First-principles data

| Formula | Symmetry | System | Method | Remark | Result |
|---|---|---|---|---|---|
| alpha-quartz SiO2 | P3_221, trigonal | complex formed by a boron atom occupying a silicon lattice site and a phosphorus atom occupying a silicon lattice site, charge -1, spin 1/2, about C1 symmetry, nucleus: O with 1 B at 1.46 Å and 1 Si at 1.59 Å, 3.82 Å from the atom with the most spin | DD-PBE0 on HSE06 geometries | this charge is never the stable one | isotropic hyperfine parameter a for ¹⁷O -5.96 MHz; A_dip(¹⁷O) (A∥ = A_iso + 2A_dip) -2.07 MHz; ¹⁷O quadrupolar coupling constant C_Q -5.98 MHz; site spin magnetisation (Voronoi-cell integration) 0.011 electrons |
| monoclinic HfO2 | P21/c | Cr on Hf's site, charge +2, spin 1, about C1 symmetry, nucleus: O with 1 Cr at 1.65 Å and 2 Hf at 2.30 to 2.81 Å, 1.65 Å from the atom with the most spin | hybrid DFT (HSE06) | a lower, rearranged state exists | isotropic hyperfine parameter a for ¹⁷O 0.19 MHz; A_dip(¹⁷O) (A∥ = A_iso + 2A_dip) 6.72 MHz; ¹⁷O quadrupolar coupling constant C_Q -1.48 MHz; η_EFG 0.52; site spin magnetisation (Voronoi-cell integration) -0.107 electrons; integrated s spin density inside the atomic PAW sphere -0.001 electrons |
| corundum (Al2O3) | - | arsenic atom occupying an oxygen lattice site, charge 0, spin 1/2, about C2 symmetry, nucleus: O with 4 Al at 1.80 to 2.17 Å, 2.82 Å from the atom with the most spin, mean of 2 alike | DD-PBE0 on HSE06 geometries | - | isotropic hyperfine parameter a for ¹⁷O -8.57 MHz; A_dip(¹⁷O) (A∥ = A_iso + 2A_dip) -2.08 MHz; ¹⁷O quadrupolar coupling constant C_Q 2.30 MHz; site spin magnetisation (Voronoi-cell integration) 0.011 electrons |